Within HSE, FeLi₂O₂ [C2/m] is found to have a calculated energy gap of 2.93 eV.

Within HSE, O₈TeWZr [C2] is found to have a calculated energy gap of 4.35 eV.

Na3Cd14RhTe16 [C2] was studied in HSE, where its calculated energy gap equals 1.01 eV.

Al₄Se₁₁Si₂Te₃Tl₈ [P1] was studied in HSE, where its calculated energy gap equals 2.23 eV.